Calculated properties

compound  space group  system  theory  remark  result
Zr2PtGe  P21/m  (010) surface, 5.9 Å film  LDA  -  work function 3.64 eV
AuPdCa2 (010)  No. 11  8.9 Å film  WC  -  density of states within about 0.2 eV of the Fermi level 0.458 states/eV per atom
cubic GaFeMn2  -  -  PBEsol  doubtful  density of states within about 0.2 eV of the Fermi level 0.971 states/eV per atom; mean Fermi velocity 1.345 10⁵ m/s; spin polarisation near the Fermi level 88.63 %; shear modulus (Hill average) 72.88 GPa; Young's modulus (Hill average) 193.4 GPa; elastic constant C11 224.4 GPa
Mg12PdIn3  P4/mmm  neutral Pd-on-In antisite (site 2 of 2), 32-atom cell  PBEsol  -  density of states within about 0.4 eV of the Fermi level 0.414 states/eV per atom
Zn2Au2ScSr  No. 12  -  HSE06  -  density of states within about 0.4 eV of the Fermi level 0.603 states/eV per atom
CoCaO  No. 131  -  MACE-MPA-0 (machine-learned potential)  -  volume 15.6 Å³ per atom
MgYAu2  P63/mmc  -  PET-MAD-S 1.6 (machine-learned potential)  -  volume 21.3 Å³ per atom
SbSeCl  No. 12  2D form, 1 layer  HISS  -  calculated band gap 2.06 eV